DFT results

Compound	Space group	System	Method	Remark	Result
indium gallium oxide (amorphous, 1 In per 1 Ga)	-	O atom (bonded to 2 In and 2 Ga; to 1 In and 2 Ga without the defect; 3.36 Å from the defect) at interstitial H (charge -1; as H on metal; nearest metals Ga at 1.6 Å, In at 2.0 Å, Ga at 2.7 Å, In at 2.7 Å and Ga at 3.3 Å)	DFT-r2SCAN	such values missed their lab check; a learned potential made the glass; usually not the lowest form at this charge	¹⁷O NMR quadrupolar coupling parameter C_Q 4.48 MHz; asymmetry η_Q of the quadrupole coupling tensor 0.52
α-GaN	-	complex of a substitutional Li impurity at the Ga site and a substitutional Mn impurity at the Ga site (Li_Ga–Mn_Ga), charge 0, Cs symmetry, local vibrational mode: the 4th highest of 7, in a phonon gap	DFT-r2SCAN	its lab check passed, but had no case like this	vibrational frequency in the harmonic approximation 425 1/cm; vibrational frequency in the harmonic approximation with lithium-6 rather than lithium-7 in the defect centre 433 1/cm
RhAl	Pm-3m	Mg migration by the vacancy mechanism, on Rh's site, paired with a vacancy of Rh	RPBE on r2SCAN geometries	the same calculation in r2SCAN missed its lab check; an upper bound	activation energy for diffusion with a frozen-in vacancy concentration 3.13 eV
P21/c HfO₂ co-doped with 12.5% Y and 6.25% Ge on the cation sublattice, charge-compensated by vacancies on 3.12% of O sites	-	stress-free, one quasi-random Hf26Y4Ge2O62 cell	DFT (LDA)	not checked against measurements	average ion-clamped dielectric constant ε_∞ 4.82
uncovered (110) face of molybdenum	-	band of the skeletal bend at Si bonded to three F and Mo (mixed with the Mo-F stretch of F bonded to Mo and Si; the higher in wavenumber of 2 such; one mode per cell) at the reacting site before the step F* + SiF3* → SiF4 (earlier: SiF4 dissociates at its bond to F), 1.1 nm² cell	rev-vdW-DF2	such values missed their lab check in r2SCAN+rVV10	vibrational frequency in the harmonic approximation 415 1/cm
monoclinic O₂Zr	#14	complex of a substitutional Cl impurity at the O site and a substitutional Sc impurity at the Zr site (Cl_O–Sc_Zr), in its lowest form at each charge	DFT-HSE06	it may have changed its form; not checked against measurements	formation enthalpy change of the defect in charge state 0 with -2% equibiaxial strain in the (001) plane 211 meV
α-cristobalite SiO2(101) with 4.9 single silanols per nm²	-	band of the skeletal bend at CH bonded to two C and O (mixed with the skeletal bend at Hf bonded to five O; the lower in wavenumber of 2 such; one mode per cell) at the reacting site after the step O-H* + Hf(OiPr)4 → O-Hf(OiPr)3* + iPrOH, 1.6 nm² cell	rev-vdW-DF2	not checked against measurements; the product may have lower forms	infrared intensity per cell for polarization perpendicular to the surface 6.6 km/mol
electron-induced charge-separating dissociation of the isolated Pt(CO)₂(pyridine) complex into Pt(CO)₂⁻ and pyridine⁺, with the electron scattered	-	py: pyridine	ωB97M-V//ωB97X-D3(BJ)	not checked against measurements	thermodynamic threshold energy at 0 K 8.86 eV
tetragonal rutile O₂Sn	-	complex of a substitutional F impurity at the O site and a substitutional Ga impurity at the Sn site (F_O–Ga_Sn), in its lowest form at each charge	HSEsol	not checked against measurements	P_min (q = 0), lowest principal value of the elastic dipole tensor P_ij (P > 0 for expansion) -9.8 eV; middle principal value of the elastic dipole tensor P_ij at q = 0 (positive = expands the crystal) -7.1 eV; P_1 in the 0 charge state (elastic dipole principal values ordered P_1 ≥ P_2 ≥ P_3, positive for dilatation of the crystal) -0.3 eV
breakdown of Pt(C₂H₅)F₅ already adsorbed on platinum (111) into PtF₅* and C₂H₅*	-	-	r2SCAN+rVV10//rev-vdW-DF2	the same calculation in rev-vdW-DF2 missed its lab check; only an estimate, as no saddle converged	activation energy from the adsorbed reactant 1.83 eV
OH-terminated m-HfO₂(001) (7.6 bridging OH nm⁻²)	-	surface O atom (bonded to H and 2 Hf; 0.2 Å below the adsorbate-free surface's top heavy atom) beside reacted NF3 (split into NO (with O from the slab, on O) and 3 × F (on Hf)), coverage 0.95 per nm²	r2SCAN+rVV10	other products may be lower	oxygen–hydrogen bond length 0.96 Å; min. O-Hf bond distance 2.08 Å; maximum bond distance r_max(O–Hf) 2.14 Å
single In atom adsorbed at the B step edge (triangular microfacet) of Ru(0001)	-	-	RPBE	the same calculation in r2SCAN+rVV10 missed its lab check on metal adatoms	adatom binding energy at the foot of the step, relative to the free atom (negative if bound) -3.149 eV
4H-SiC	P63mc	Si on C's site next to Ti on Si's site, 4H polytype, charge -1, spin 1/2, on the quasi-cubic site of C and the quasi-cubic site of Si, about Cs symmetry, nucleus: Ti with 4 C at 1.98 to 2.36 Å and 3 Si at 2.35 to 2.64 Å, part of the defect and with the most spin	DFT-HSE06	not checked against measurements	⁴⁷Ti quadrupolar coupling constant -12.9 MHz; asymmetry of the EFG tensor 0.55
hexagonal Re	#194	unsupported (101̄1) film with a thickness of 0.42 nm, made, 4 atomic layers, both faces Re-terminated and cut 0.35 Å above the next layer	RPBE on rescaled r2SCAN geometries	not checked against measurements	energy per atom relative to the bulk crystal at 0 K 1.365 eV per atom; excess energy per unit nominal surface area at 0 K 3.08 J m-2
H-covered Ge(111)	-	reaction Ga(CH3)3(g) + H* → Ga(CH3)2* + CH4(g) (exchange with a surface group; the two bonds swap partners) at a surface Ge atom, 1.25 nm² cell	r2SCAN+rVV10	-	bond distance of the new Ga-Ge bond in the product state 2.44 Å
monoclinic HfO2(001) between Ti3AlC(001) electrodes	-	C atom (bonded to 6 Ti at 2.03 to 2.16 Å; 4.1 Å from the defect's centre; 2.0 Å into the electrode from the electrode's outer plane) at N on C's site (2.1 Å into the electrode from the electrode's outer plane) in a stack	r2SCAN ΔSCF	atoms' shifts narrowly missed their lab check; one small model of the interface; the stack's own moments are left out	C 1s BE (vs. E_F, calibrated to one measured line) 282.03 eV; C 1s BE shift vs. the mean BE inside the defect-free electrode 0.04 eV